B3LYP-D4/C-PCM with 12 explicit outer waters predicts that [WO(OH)4(H2O)]⁻ in aqueous solution (octahedral, doublet) has a mean bond length from W to oxo of 1.747 Å, a mean bond length from W to hydroxide of 2.007 Å, a mean bond length from W to water of 2.532 Å, a mean number of hydrogen bonds donated to the outer waters of 6 and a mean number of hydrogen bonds accepted from the outer waters of 8.5.